DFT results

- SiOCH, modeled as methylated amorphous SiO2 with 2.8 Si-CH3 and 1.4 OH per nm², reaction O-H* + Ru(dmpd)2 → O-Ru(dmpd)* + Hdmpd (Ru(dmpd)2 = bis(2,4-dimethylpentadienyl)ruthenium) at a full inhibitor layer of bis(dimethylamino)dimethylsilane (bound by SiMe2(NMe2)2 + H* → SiC4H12N* + C2H7N; 0.7 per nm²), supercell area 1.45 nm², p_gas = 10 Pa: transition-state theory on ωB97M-V//r²SCAN+rVV10 (remark: not checked against measurements; a higher saddle may lie on the way; from a constrained structure, not a true saddle; one patch of a glass that a learned potential made; the slab may have a lower form; the true top may be higher; with estimated vibrations) Arrhenius activation energy at 250 °C, relative to the adsorbed state 2.85 eV, log k (base 10, k in s⁻¹) for the surface reaction from the adsorbed state at 250 °C -13.0, log10(k_rev/s⁻¹) at 250 °C 10.6, log10 of the reactive sticking coefficient at 250 °C -25.1